Calculated properties

- amorphous In-Ga-Zn oxide (In:Ga:Zn = 1:1:2), O atom (bonded to 1 Ga and 2 Zn; 3.93 Å from the defect) at interstitial H (charge +1; as a hydroxyl; nearest metals Ga at 2.4 Å, Zn at 2.5 Å, Ga at 2.7 Å, Zn at 2.8 Å and In at 2.9 Å): r²SCAN (remark: such values missed their lab check; a learned potential made the glass) NQCC C_Q for ¹⁷O 5.38 MHz, EFG asymmetry parameter η 0.47
- amorphous In-Ga oxide (In:Ga = 1:2), O atom (bonded to 1 In and 2 Ga; 3.28 Å from the defect) at interstitial H (charge +1; as a hydroxyl; nearest metals Ga at 2.5 Å, In at 2.6 Å, Ga at 2.7 Å, Ga at 2.8 Å and In at 3.2 Å): HSE06 on r²SCAN geometries (remark: such values missed their lab check; a learned potential made the glass) NQCC C_Q for ¹⁷O 5.55 MHz
- amorphous oxide with a metal composition of In:Ga:Zn = 1:4:1, O atom (bonded to 2 Ga and 1 Zn; 3.91 Å from the defect) at interstitial H (charge +1; as a hydroxyl; nearest metals Ga at 2.4 Å, Ga at 2.4 Å, Ga at 2.7 Å, In at 3.1 Å and Ga at 3.1 Å): LAK on r²SCAN geometries (remark: such values missed their lab check; a learned potential made the glass) NQCC C_Q for ¹⁷O -4.63 MHz
- indium gallium oxide (amorphous, 2 In per 1 Ga), O atom (bonded to 3 In at 2.08 to 2.14 Å), no defects, quench #4: r²SCAN (remark: such values missed their lab check; a learned potential made the glass) NQCC C_Q for ¹⁷O 2.26 MHz, EFG asymmetry parameter η 0.38
- indium gallium oxide (amorphous, 1 In per 5 Ga), O atom (bonded to 1 In and 2 Ga; 3.82 Å from the defect) at interstitial H (charge -1; as H on metal; nearest metals Ga at 1.6 Å, In at 2.0 Å, In at 3.3 Å, Ga at 3.4 Å and Ga at 3.5 Å): HSE06 on r²SCAN geometries (remark: such values missed their lab check; a learned potential made the glass; usually not the lowest form at this charge) NQCC C_Q for ¹⁷O 4.82 MHz
- gallium zinc oxide (amorphous, 1 Ga per 2 Zn), O atom (bonded to 1 Ga and 3 Zn; 3.82 Å from the defect) at interstitial H (charge -1; as a hydroxyl; nearest metals Zn at 2.2 Å, Zn at 2.4 Å, Zn at 2.5 Å, Zn at 2.6 Å and Zn at 2.7 Å): r²SCAN (remark: such values missed their lab check; a learned potential made the glass; metals trap two of the electrons, and in HSE06 such forms are almost never as stable as charge +1; includes a lasting rearrangement of the glass; the sign means little, as η is near 1) NQCC C_Q for ¹⁷O 3.07 MHz, EFG asymmetry parameter η 0.92
- gallium zinc oxide (amorphous, 1 Ga per 1 Zn), O atom (bonded to 1 Ga and 2 Zn; to 2 Ga and 2 Zn without the defect; 3.39 Å from the defect) at interstitial H (charge +1; as a hydroxyl; nearest metals Ga at 2.3 Å, Zn at 2.4 Å, Zn at 2.5 Å, Ga at 2.7 Å and Ga at 2.8 Å): r²SCAN (remark: such values missed their lab check; a learned potential made the glass) NQCC C_Q for ¹⁷O 4.53 MHz, EFG asymmetry parameter η 0.61
- gallium zinc oxide (amorphous, 5 Ga per 1 Zn), O atom (bonded to 3 Ga; 3.35 Å from the defect) at interstitial H (charge +1; as a hydroxyl; nearest metals Ga at 2.4 Å, Ga at 2.5 Å, Ga at 2.9 Å, Ga at 3.1 Å and Zn at 3.3 Å): HSE06 on r²SCAN geometries (remark: such values missed their lab check; a learned potential made the glass; the sign means little, as η is near 1) NQCC C_Q for ¹⁷O 4.38 MHz
- underdense amorphous InGaZnO4 of density 4.75 g/cm³, O atom (bonded to 1 In and 2 Ga; 3.42 Å from the defect) at an O vacancy (charge +2; the missing O was bonded to 1 In, 1 Ga and 2 Zn; nearest metals Zn at 1.9 Å, Ga at 2.2 Å, In at 2.6 Å, Zn at 2.7 Å and Zn at 3.0 Å): r²SCAN (remark: such values missed their lab check; a learned potential made the glass; includes a lasting rearrangement of the glass) NQCC C_Q for ¹⁷O 5.93 MHz, EFG asymmetry parameter η 0.12
- amorphous oxide with a metal composition of In:Ga:Zn = 1:3:6, O atom (bonded to 1 In, 2 Ga and 1 Zn; 4.00 Å from the defect) at an O vacancy holding two H (charge +2; as one H on metal and a hydroxyl; the missing O was bonded to 3 In and 1 Zn; nearest metals In at 2.2 Å, In at 2.4 Å, Zn at 2.5 Å, In at 3.1 Å and In at 3.2 Å): LAK on r²SCAN geometries (remark: such values missed their lab check; a learned potential made the glass) NQCC C_Q for ¹⁷O -1.22 MHz
- amorphous oxide with a metal composition of In:Ga:Zn = 3:1:2, O atom (bonded to 2 In, 1 Ga and 1 Zn; 3.22 Å from the defect) at an O vacancy holding two H (charge +2; as one H on metal and a hydroxyl; the missing O was bonded to 4 In; nearest metals In at 2.1 Å, In at 2.3 Å, In at 2.3 Å, In at 2.6 Å and Ga at 3.5 Å): LAK on r²SCAN geometries (remark: such values missed their lab check; a learned potential made the glass) NQCC C_Q for ¹⁷O -2.64 MHz
- amorphous oxide with a metal composition of In:Ga:Zn = 3:2:1, O atom (bonded to 3 In and 1 Ga; to 3 In without the defect; 3.51 Å from the defect) at an O vacancy (charge 0; the missing O was bonded to 1 In, 1 Ga and 2 Zn; nearest metals Ga at 1.7 Å, Zn at 2.0 Å, In at 2.4 Å, Zn at 2.5 Å and Ga at 3.2 Å): HSE06 on r²SCAN geometries (remark: such values missed their lab check; a learned potential made the glass) NQCC C_Q for ¹⁷O -2.20 MHz
- indium zinc oxide (amorphous, 5 In per 1 Zn), O atom (bonded to 3 In; 2.62 Å from the defect) at an O vacancy (charge +2; the missing O was bonded to 4 In; nearest metals In at 2.1 Å, In at 2.4 Å, In at 2.6 Å, In at 3.1 Å and In at 3.1 Å): HSE06 on r²SCAN geometries (remark: such values missed their lab check; a learned potential made the glass) NQCC C_Q for ¹⁷O 5.51 MHz
- amorphous In-Zn oxide (In:Zn = 1:2), O atom (bonded to 2 In and 2 Zn; 2.08 Å from the defect) at an O vacancy holding two H (charge +2; as one H on metal and a hydroxyl; the missing O was bonded to 2 In and 2 Zn; nearest metals In at 2.1 Å, Zn at 2.1 Å, Zn at 2.4 Å, In at 2.8 Å and Zn at 3.0 Å): r²SCAN (remark: such values missed their lab check; a learned potential made the glass) NQCC C_Q for ¹⁷O 3.27 MHz, EFG asymmetry parameter η 0.32
- amorphous Ga-Zn oxide (Ga:Zn = 2:1), O atom (bonded to 2 Ga; 3.48 Å from the defect) at an O vacancy (charge +2; the missing O was bonded to 3 Ga; nearest metals Ga at 1.7 Å, Ga at 1.9 Å, Ga at 2.5 Å, Ga at 3.3 Å and Zn at 3.3 Å): r²SCAN (remark: such values missed their lab check; a learned potential made the glass; includes a lasting rearrangement of the glass) NQCC C_Q for ¹⁷O -5.63 MHz, EFG asymmetry parameter η 0.34
- indium gallium oxide (amorphous, 3 In per 1 Ga), O atom (bonded to 3 In; 3.73 Å from the defect) at interstitial H (charge -1; as H on metal; nearest metals In at 1.8 Å, In at 1.9 Å, Ga at 2.8 Å, In at 3.1 Å and In at 3.4 Å): LAK on r²SCAN geometries (remark: such values missed their lab check; a learned potential made the glass; usually not the lowest form at this charge) NQCC C_Q for ¹⁷O 4.81 MHz
- amorphous oxide with a metal composition of In:Ga:Zn = 1:2:1, O atom (bonded to 2 Ga and 1 Zn at 1.83 to 2.01 Å), no defects, quench #8: r²SCAN (remark: such values missed their lab check; a learned potential made the glass) NQCC C_Q for ¹⁷O 5.55 MHz, EFG asymmetry parameter η 0.60
- amorphous oxide with a metal composition of In:Ga:Zn = 3:1:1, O atom (bonded to 3 In; 3.58 Å from the defect) at an O vacancy holding two H (charge +2; as one H on metal and a hydroxyl; the missing O was bonded to 3 In and 1 Zn; nearest metals In at 2.1 Å, In at 2.2 Å, Zn at 2.7 Å, In at 2.7 Å and Zn at 2.9 Å): r²SCAN (remark: such values missed their lab check; a learned potential made the glass) NQCC C_Q for ¹⁷O 2.49 MHz, EFG asymmetry parameter η 0.78
- indium zinc oxide (amorphous, 2 In per 1 Zn), O atom (bonded to 2 In and 1 Zn at 1.87 to 2.13 Å), no defects, quench #3: HSE06 on r²SCAN geometries (remark: such values missed their lab check; a learned potential made the glass) NQCC C_Q for ¹⁷O 4.94 MHz
- amorphous oxide with a metal composition of In:Ga:Zn = 1:1:4, O atom (neighbours Ga at 1.84 Å (which has 4 O), Zn at 1.95 Å (4 O), Zn at 1.98 Å (5 O), Zn at 2.29 Å (4 O); 3.01 Å from the defect) at interstitial H (charge -1; as H on metal; nearest metals Zn at 1.6 Å, Zn at 1.7 Å, In at 2.9 Å, In at 2.9 Å and Zn at 3.0 Å): HSE06 on r²SCAN geometries (remark: such values missed their lab check; a learned potential made the glass; usually not the lowest form at this charge) NQCC C_Q for ¹⁷O -3.13 MHz, EFG asymmetry parameter η 0.55
- am-Ga2O3, O atom (bonded to 3 Ga; 2.83 Å from the defect) at an O vacancy holding two H (charge 0; as two H on metals; the missing O was bonded to 3 Ga; nearest metals Ga at 1.9 Å, Ga at 2.2 Å, Ga at 2.6 Å, Ga at 2.7 Å and Ga at 2.9 Å): LAK on r²SCAN geometries (remark: such values missed their lab check; a learned potential made the glass) NQCC C_Q for ¹⁷O 5.16 MHz
- amorphous oxide with a metal composition of In:Ga:Zn = 1:3:2, O atom (bonded to 2 Ga and 1 Zn; 2.98 Å from the defect) at an O vacancy with one H 3.6 Å away (charge -1; as H on metal; the missing O was bonded to 1 Ga and 3 Zn; the metals nearest to the vacant site are Zn at 1.2 Å, Ga at 1.6 Å, Zn at 2.4 Å, Ga at 3.0 Å and Ga at 3.5 Å): LAK on r²SCAN geometries (remark: such values missed their lab check; a learned potential made the glass; metals trap two of the electrons, and in HSE06 such forms are almost never as stable as charge +1) NQCC C_Q for ¹⁷O 3.70 MHz
- indium gallium oxide (amorphous, 1 In per 1 Ga), O atom (bonded to 1 In and 2 Ga; 2.57 Å from the defect) at an O vacancy holding one H (charge -1; as H on metal; the missing O was bonded to 3 In and 1 Ga; nearest metals In at 1.6 Å, Ga at 1.7 Å, In at 2.4 Å, In at 2.4 Å and Ga at 3.6 Å): LAK on r²SCAN geometries (remark: such values missed their lab check; a learned potential made the glass; metals trap two of the electrons, and in HSE06 such forms are almost never as stable as charge +1) NQCC C_Q for ¹⁷O 3.81 MHz
- amorphous In-Ga-Zn oxide (In:Ga:Zn = 2:1:3), O atom (bonded to 2 In and 1 Zn; 3.20 Å from the defect) at interstitial H (charge +1; as a hydroxyl; nearest metals Zn at 2.2 Å, Zn at 2.4 Å, Zn at 2.4 Å, Zn at 2.5 Å and Zn at 3.2 Å): r²SCAN (remark: such values missed their lab check; a learned potential made the glass; includes a lasting rearrangement of the glass) NQCC C_Q for ¹⁷O 3.85 MHz, EFG asymmetry parameter η 0.61